compound, system, functional, remark, initial-state contribution to the O 1s binding energy shift from the average over O atoms in the defect-free film [eV], defect-induced initial-state shift in the O 1s binding energy of the same atom [eV]
amorphous InGaZnO4 cooled from the melt at 3 K/ps, "O atom (of a hydroxyl; neighbours Zn at 1.97 Å (which has 4 O), Zn at 2.05 Å (4 O), In at 2.22 Å (5 O); H at 0.984 Å; 0.98 Å from the defect) at an O vacancy holding two H (charge +2; as one H on metal and a hydroxyl; the missing O was bonded to 3 Ga; nearest metals Ga at 1.6 Å, Ga at 2.1 Å, Ga at 2.7 Å, Ga at 2.9 Å and In at 3.4 Å)", r²SCAN, "not checked against measurements; a learned potential made the glass; includes a lasting rearrangement of the glass; without the cell's charged background, about 0.2 eV higher per unit of positive charge; with the core hole its sign may differ", 0.66, 1.58